Calculated properties

crystal  case  method  remark  adsorption energy (negative if bound) [eV]
BI₃ adsorbed on α-cristobalite SiO₂(101) with 4.9 × 10¹⁴ single silanols per cm²  non-dissociative adsorption, θ = 0.61 nm⁻²  rev-vdW-DF2//r2SCAN+rVV10  the same calculation in r2SCAN+rVV10 missed its lab check  -0.86